DFT results

formula & symmetry & case & method & remark & result \\
\hline
Y-124 (Y-124) & - & - & r²SCAN, with independent particles & - & film's extinction coefficient k at 365 nm 0.58; film's refractive index n at 365 nm 1.53 \\
Na13Cd3 (001) surface & Amm2 & - & r²SCAN+rVV10 & - & surface energy 0.29 J/m² \\
SbTe & Fm-3m & - & Meep, on r²SCAN+rVV10 & - & wire-grid extinction ratio at 193 nm 37.1 dB; wire-grid transmittance at 193 nm 28 % \\
clinopyroxene magnesium metagermanate & - & - & AMSET without the carriers' screening of phonons (r²SCAN's bands fitted to HSE06's, with spin-orbit coupling) & - & mobility of holes at 300 K by AMSET 9 cm²/(V s); peak power factor with holes at 300 K by AMSET 2.3 μW/(cm K²); Seebeck coefficient with 10¹⁹ holes per cm³ at 300 K by AMSET 385 μV/K; peak figure of merit with holes at 300 K for an assumed lattice 0.07; mobility of holes at 300 K by AMSET along the second-best axis 4 cm²/(V s); rate at which polar phonons scatter holes in the pure crystal at 300 K 87.6 per ps \\
Rh2In5 (20-3) surface & C2/m & - & r²SCAN+rVV10 & - & work function 4.21 eV \\
strontium dioxide (SrO2) & Immm & - & HSE & - & lattice thermal conductivity in its best direction at 300 K by the Boltzmann equation in HSE06 6.63 W/(m K) \\
CaW2Al4 (110) surface & I4/mmm & - & r²SCAN & - & surface energy 1.67 J/m² \\
Ca4Ag2O7 & P2_1/c & temperature: 600, carriers: holes, doping: 19 & r²SCAN+U & - & mobility of holes at 600 K by AMSET along the second-best axis 4 cm²/(V s); share of polar phonons in the pure crystal's scattering of holes at 600 K 94 %; rate at which polar phonons scatter holes in the pure crystal at 600 K 320.3 per ps; mobility with 10¹⁹ holes per cm³ at 600 K by AMSET 4 cm²/(V s); conductivity with 10¹⁹ holes per cm³ at 600 K by AMSET 6 S/cm; peak power factor with holes at 600 K by AMSET along the best axis 5.9 μW/(cm K²) \\
Ho2MgTiO6 & P2_1/c & - & DD-r²SCANH & 4f levels left out & calculated band gap 5.82 eV \\
Mg3MnO4 & Cmmm & - & r²SCAN+U & - & bulk modulus 165 GPa \\
dysprosium orthoaluminate (DyAlO3) & Pnma & - & PBE0 & - & volume 10.1 Å³ per atom \\
ordered GaAs0.75P0.25 & P-43m & - & r²SCAN+rVV10 & - & lattice thermal conductivity along a at 300 K by the Boltzmann equation in r2SCAN 39.43 W/(m K); lattice thermal conductivity along b at 300 K by the Boltzmann equation in r2SCAN 39.43 W/(m K); lattice thermal conductivity along c at 300 K by the Boltzmann equation in r2SCAN 39.43 W/(m K); free path beyond which half of the heat is carried at 300 K by the Boltzmann equation in r2SCAN 378.0 nm; mean lattice thermal conductivity with one isotope of each element at 300 K by the Boltzmann equation in r2SCAN 40.13 W/(m K); share of the heat-carrying phonons' scattering that is by four-phonon collisions at 300 K by the Boltzmann equation in r2SCAN 9.0 % \\
Ga2Ti7O6 & C2/m & - & r²SCAN+DMFT at 600 K with no U on the anions & - & weight of the conductivity under 0.5 eV by DMFT, as a share of the bands' 105 %; daylight transmittance of a metal's 10 nm film by DMFT 38 %; solar absorptance of a flat surface by DMFT 49.5 %; absorption coefficient at 5000 nm by DMFT 16.1 per μm; reflectance at 5000 nm by DMFT 73 %; paramagnet's gap in DMFT's optics 0.0 eV \\
TaNi2Rh & I4/mmm & - & r²SCAN & - & ratio of the second-greatest to the greatest of the three principal plasma energies 0.96; share of sunlight that a flat surface absorbs 43 %; transmittance of daylight through a film 10 nm thick 12 %; plasmonic quality −ε1/ε2 at 633 nm 0.00; reflectance at 633 nm 55 %; contrast of the reflectance between polarisations at 633 nm 2 points \\
copper gallium ditelluride (CuGaTe2) & P-4m2 & (001) surface & r²SCAN & may be polar & surface energy 0.92 J/m² \\
MgTi3N4 & Cmmm & - & r²SCAN & - & density 4.84 g/cm³; energy above competing phases -3 meV/atom; states at Fermi level 0.31 per eV per atom \\
Ba2GeTe2Se2 & P2_1/m & - & an independent-particle absorption spectrum (r²SCAN, shifted to HSE06's gap) & - & calculated height of the onset of absorption above the band gap 0.52 eV; birefringence at 589 nm 0.488; refractive index at 589 nm 2.92 \\
Mg4PdCu & I422 & - & G₀W₀@r²SCAN & - & lifetime of electrons at 2 eV by G0W0 8.2 fs; inelastic mean free path of electrons at 2 eV by G0W0 7.2 nm; inelastic mean free path of electrons at 5 eV by G0W0 1.9 nm; lifetime of holes at 2 eV by G0W0 10.2 fs; inelastic mean free path of holes at 2 eV by G0W0 4.8 nm \\
PbSb2Te4 & R-3m & - & vdW-DF3-opt2 & - & energy of formation -0.18 eV per atom \\
DyNi4Si (221) surface & Cmmm & spin polarization neglected & r²SCAN & - & work function 3.94 eV \\
ordered TiIn0.8Al0.2 & P4/mmm & - & r²SCAN & - & shear modulus 61 GPa; Young's modulus 153 GPa \\
magnesium carbodiimide (MgCN2) & R-3m & - & derived from AMSET without the carriers' screening of phonons (r²SCAN's bands fitted to HSE06's, with spin-orbit coupling), and from the phonons' Boltzmann equation (r²SCAN) & - & peak figure of merit with holes at 600 K for the lattice scaled from 300 K 0.026 \\
NiTi2O2(PO4)2 & P2_1/c & temperature: 300, grain: 20, mass of: Ni, mass: 26.0 & Boltzmann equation in r²SCAN+U, with Ni's mass set to 26 & without scattering by spins & lattice thermal conductivity along b at 300 K by the Boltzmann equation in r2SCAN+U, with one element's mass changed 6.09 W/(m K); lattice thermal conductivity along c at 300 K by the Boltzmann equation in r2SCAN+U, with one element's mass changed 5.90 W/(m K); mean lattice thermal conductivity in grains of 20 nm at 300 K by the Boltzmann equation in r2SCAN+U, with one element's mass changed 3.05 W/(m K) \\
cesium hexafluorostannate(IV) (Cs2SnF6) & P-3m1 & - & phonons at Γ and the response to a field (r²SCAN) & - & static permittivity, as AMSET was given it 6.3; polar phonon's effective energy 24 meV \\